* tetragonal Ba₂In₄GaSn₃ (#115): r2SCAN orbital-resolved DOS at EF for Ba 5d (eV⁻¹ per Ba atom) 0.23, orbital-resolved DOS at EF for In 5s (eV⁻¹ per In atom) 0.080, orbital-resolved DOS at EF for In 5p (eV⁻¹ per In atom) 0.18, orbital-resolved DOS at EF for Ga 4s (eV⁻¹ per Ga atom) 0.090, orbital-resolved DOS at EF for Ga 4p (eV⁻¹ per Ga atom) 0.31, orbital-resolved DOS at EF for Sn 5s (eV⁻¹ per Sn atom) 0.051
* monoclinic HfMn₁₂ (#5): r2SCAN orbital-resolved DOS at EF for Hf 5d (eV⁻¹ per Hf atom) 0.54, orbital-resolved DOS at EF for Mn 3d (eV⁻¹ per Mn atom) 0.44
* tetragonal Ta₄V₃Rh (#123): r2SCAN orbital-resolved DOS at EF for Ta 5d (eV⁻¹ per Ta atom) 0.61, orbital-resolved DOS at EF for V 3d (eV⁻¹ per V atom) 1.19, orbital-resolved DOS at EF for Rh 4d (eV⁻¹ per Rh atom) 0.31
* Rh4Ir3Zn (C2/m): r2SCAN orbital-resolved DOS at EF for Rh 4d (eV⁻¹ per Rh atom) 0.73, orbital-resolved DOS at EF for Ir 5d (eV⁻¹ per Ir atom) 0.86, orbital-resolved DOS at EF for Zn 3d (eV⁻¹ per Zn atom) 0.018
* monoclinic Ni₃Pt₂Zn₄ (#12): r2SCAN orbital-resolved DOS at EF for Ni 3d (eV⁻¹ per Ni atom) 0.76, orbital-resolved DOS at EF for Pt 5d (eV⁻¹ per Pt atom) 0.30, orbital-resolved DOS at EF for Zn 3d (eV⁻¹ per Zn atom) 0.011
* BaAgIn2Pb (I4mm): r2SCAN orbital-resolved DOS at EF for Ba 5d (eV⁻¹ per Ba atom) 0.25, orbital-resolved DOS at EF for Ag 4d (eV⁻¹ per Ag atom) 0.038, orbital-resolved DOS at EF for In 5s (eV⁻¹ per In atom) 0.070, orbital-resolved DOS at EF for In 5p (eV⁻¹ per In atom) 0.23, orbital-resolved DOS at EF for Pb 6s (eV⁻¹ per Pb atom) 0.008, orbital-resolved DOS at EF for Pb 6p (eV⁻¹ per Pb atom) 0.31
* Sr2Ni2Sn2N (C2/m): r2SCAN orbital-resolved DOS at EF for Sr 4d (eV⁻¹ per Sr atom) 0.31, orbital-resolved DOS at EF for Ni 3d (eV⁻¹ per Ni atom) 0.55, orbital-resolved DOS at EF for Sn 5s (eV⁻¹ per Sn atom) 0.042, orbital-resolved DOS at EF for Sn 5p (eV⁻¹ per Sn atom) 0.44, orbital-resolved DOS at EF for N 2p (eV⁻¹ per N atom) 0.36
* tetragonal Ti₃MnCo₂ (#123): r2SCAN orbital-resolved DOS at EF for Ti 3d (eV⁻¹ per Ti atom) 0.43, orbital-resolved DOS at EF for Mn 3d (eV⁻¹ per Mn atom) 0.34, orbital-resolved DOS at EF for Co 3d (eV⁻¹ per Co atom) 0.21
* monoclinic PuSn₂I₆ (#12): r²SCAN+rVV10 orbital-resolved DOS at EF for Pu 6d (eV⁻¹ per Pu atom) 0.022, orbital-resolved DOS at EF for Pu 5f (eV⁻¹ per Pu atom) 1.10, orbital-resolved DOS at EF for Sn 5s (eV⁻¹ per Sn atom) 0.00, orbital-resolved DOS at EF for Sn 5p (eV⁻¹ per Sn atom) 0.028, orbital-resolved DOS at EF for I 5p (eV⁻¹ per I atom) 0.005
* Cu2Au2Ge (C2/m): r2SCAN orbital-resolved DOS at EF for Cu 3d (eV⁻¹ per Cu atom) 0.093, orbital-resolved DOS at EF for Au 5d (eV⁻¹ per Au atom) 0.081, orbital-resolved DOS at EF for Ge 4s (eV⁻¹ per Ge atom) 0.072, orbital-resolved DOS at EF for Ge 4p (eV⁻¹ per Ge atom) 0.39
* tetragonal Sc₂ZrNi₂ (#127): r2SCAN orbital-resolved DOS at EF for Sc 3d (eV⁻¹ per Sc atom) 0.79, orbital-resolved DOS at EF for Zr 4d (eV⁻¹ per Zr atom) 0.94, orbital-resolved DOS at EF for Ni 3d (eV⁻¹ per Ni atom) 0.44
* tetragonal La₂FeAl₄Ge₂ (#139): r2SCAN orbital-resolved DOS at EF for La 5d (eV⁻¹ per La atom) 0.41, orbital-resolved DOS at EF for La 4f (eV⁻¹ per La atom) 0.060, orbital-resolved DOS at EF for Fe 3d (eV⁻¹ per Fe atom) 0.66, orbital-resolved DOS at EF for Al 3p (eV⁻¹ per Al atom) 0.080, orbital-resolved DOS at EF for Ge 4s (eV⁻¹ per Ge atom) 0.014, orbital-resolved DOS at EF for Ge 4p (eV⁻¹ per Ge atom) 0.17
* tetragonal HfMnPt₂ (#123): r2SCAN orbital-resolved DOS at EF for Hf 5d (eV⁻¹ per Hf atom) 0.40, orbital-resolved DOS at EF for Mn 3d (eV⁻¹ per Mn atom) 0.37, orbital-resolved DOS at EF for Pt 5d (eV⁻¹ per Pt atom) 0.15
* Sc8RhCu2 (C2/m): r2SCAN orbital-resolved DOS at EF for Sc 3d (eV⁻¹ per Sc atom) 0.45, orbital-resolved DOS at EF for Rh 4d (eV⁻¹ per Rh atom) 0.14, orbital-resolved DOS at EF for Cu 3d (eV⁻¹ per Cu atom) 0.046
* monoclinic V₂Ni₃Pd₂ (#12): r2SCAN orbital-resolved DOS at EF for V 3d (eV⁻¹ per V atom) 0.94, orbital-resolved DOS at EF for Ni 3d (eV⁻¹ per Ni atom) 0.58, orbital-resolved DOS at EF for Pd 4d (eV⁻¹ per Pd atom) 0.22
* HoNi5Si3 (Pnma): r2SCAN orbital-resolved DOS at EF for Ho 5d (eV⁻¹ per Ho atom) 0.52, orbital-resolved DOS at EF for Ni 3d (eV⁻¹ per Ni atom) 0.44, orbital-resolved DOS at EF for Si 3p (eV⁻¹ per Si atom) 0.29
* BaLaPdS3 (Cmcm): r²SCAN+rVV10 orbital-resolved DOS at EF for Ba 5d (eV⁻¹ per Ba atom) 0.11, orbital-resolved DOS at EF for La 5d (eV⁻¹ per La atom) 0.22, orbital-resolved DOS at EF for La 4f (eV⁻¹ per La atom) 0.10, orbital-resolved DOS at EF for Pd 4d (eV⁻¹ per Pd atom) 1.72, orbital-resolved DOS at EF for S 3p (eV⁻¹ per S atom) 0.67
* trigonal HfNb₂Te₄Se₂ (#156): r²SCAN+rVV10 orbital-resolved DOS at EF for Hf 5d (eV⁻¹ per Hf atom) 0.56, orbital-resolved DOS at EF for Nb 4d (eV⁻¹ per Nb atom) 0.44, orbital-resolved DOS at EF for Te 5s (eV⁻¹ per Te atom) 0.004, orbital-resolved DOS at EF for Te 5p (eV⁻¹ per Te atom) 0.077, orbital-resolved DOS at EF for Se 4p (eV⁻¹ per Se atom) 0.069
* monoclinic Ca₈Ir₂Sn (#5): r2SCAN orbital-resolved DOS at EF for Ca 3d (eV⁻¹ per Ca atom) 0.34, orbital-resolved DOS at EF for Ir 5d (eV⁻¹ per Ir atom) 0.18, orbital-resolved DOS at EF for Sn 5s (eV⁻¹ per Sn atom) 0.017, orbital-resolved DOS at EF for Sn 5p (eV⁻¹ per Sn atom) 0.66
* orthorhombic Sc₅MgIn₄ (#47): r2SCAN orbital-resolved DOS at EF for Sc 3d (eV⁻¹ per Sc atom) 0.82, orbital-resolved DOS at EF for In 5s (eV⁻¹ per In atom) 0.011, orbital-resolved DOS at EF for In 5p (eV⁻¹ per In atom) 0.22
* tetragonal Y₂NiAuAl₆ (#99): r2SCAN orbital-resolved DOS at EF for Y 4d (eV⁻¹ per Y atom) 0.65, orbital-resolved DOS at EF for Ni 3d (eV⁻¹ per Ni atom) 0.32, orbital-resolved DOS at EF for Au 5d (eV⁻¹ per Au atom) 0.065, orbital-resolved DOS at EF for Al 3p (eV⁻¹ per Al atom) 0.24
* orthorhombic Sc₄SnBiN (#63): r2SCAN orbital-resolved DOS at EF for Sc 3d (eV⁻¹ per Sc atom) 0.72, orbital-resolved DOS at EF for Sn 5s (eV⁻¹ per Sn atom) 0.007, orbital-resolved DOS at EF for Sn 5p (eV⁻¹ per Sn atom) 0.11, orbital-resolved DOS at EF for Bi 6s (eV⁻¹ per Bi atom) 0.006, orbital-resolved DOS at EF for Bi 6p (eV⁻¹ per Bi atom) 0.062, orbital-resolved DOS at EF for N 2p (eV⁻¹ per N atom) 0.030
* Y5Ga3 (C2/m): r2SCAN orbital-resolved DOS at EF for Y 4d (eV⁻¹ per Y atom) 0.72, orbital-resolved DOS at EF for Ga 4s (eV⁻¹ per Ga atom) 0.018, orbital-resolved DOS at EF for Ga 4p (eV⁻¹ per Ga atom) 0.45
* tetragonal Y₂Pd₃GaGe₄ (#115): r2SCAN orbital-resolved DOS at EF for Y 4d (eV⁻¹ per Y atom) 0.32, orbital-resolved DOS at EF for Pd 4d (eV⁻¹ per Pd atom) 0.15, orbital-resolved DOS at EF for Ga 4s (eV⁻¹ per Ga atom) 0.009, orbital-resolved DOS at EF for Ga 4p (eV⁻¹ per Ga atom) 0.099, orbital-resolved DOS at EF for Ge 4s (eV⁻¹ per Ge atom) 0.034, orbital-resolved DOS at EF for Ge 4p (eV⁻¹ per Ge atom) 0.21